Computed values

Calculations on a Ga atom (bonded to 4 O; 3.93 Å from the defect) at interstitial H (charge -1; as H on metal; nearest metals Ga at 1.5 Å, Zn at 2.2 Å, Ga at 2.7 Å, Ga at 3.2 Å and Zn at 3.7 Å) in amorphous oxide of Ga and Zn in the atomic ratio 2:1 with HSE06 on r2SCAN geometries (remark: such values missed their lab check; a learned potential made the glass; usually not the lowest form at this charge) yield a ⁷¹Ga quadrupole coupling constant (C_Q) of 17.4 MHz.
With r2SCAN with semicore states, we obtain for a Ga atom (bonded to 5 O at 1.85 to 2.00 Å) in amorphous oxide of In and Ga in the atomic ratio 1:5 (defect-free quenched configuration #8) (remark: such values missed their lab check; a learned potential made the glass) a ⁷¹Ga quadrupole coupling constant (C_Q) of 13.9 MHz.
Calculations on a Ga atom (bonded to 5 O; to 4 O without the defect; 3.21 Å from the defect) at an O vacancy (charge 0; the missing O was bonded to 3 Ga; nearest metals Ga at 1.5 Å, Ga at 1.5 Å, Ga at 2.4 Å, Ga at 3.0 Å and Ga at 3.0 Å) in amorphous In-Ga oxide (In:Ga = 1:2) with LAK on r2SCAN geometries (remark: such values missed their lab check; a learned potential made the glass) yield a ⁷¹Ga quadrupole coupling constant (C_Q) of -20.5 MHz.
Calculations on a Ga atom (bonded to 5 O; 3.62 Å from the defect) at an O vacancy holding one H (charge +1; as H on metal; the missing O was bonded to 3 Ga; nearest metals Ga at 1.6 Å, Ga at 1.9 Å, Ga at 3.0 Å, Ga at 3.2 Å and Ga at 3.6 Å) in amorphous Ga-Zn oxide (Ga:Zn = 5:1) with HSE06 on r2SCAN geometries (remark: such values missed their lab check; a learned potential made the glass; includes a lasting rearrangement of the glass) yield a ⁷¹Ga quadrupole coupling constant (C_Q) of -14.1 MHz.
Calculations on a Ga atom (bonded to 4 O; 3.31 Å from the defect) at interstitial H (charge +1; as a hydroxyl; nearest metals Ga at 2.3 Å, Ga at 2.3 Å, Ga at 2.5 Å, Ga at 2.5 Å and Ga at 3.1 Å) in amorphous Ga2O3 with HSE06 on r2SCAN geometries (remark: such values missed their lab check; a learned potential made the glass) yield a ⁷¹Ga quadrupole coupling constant (C_Q) of 15.1 MHz.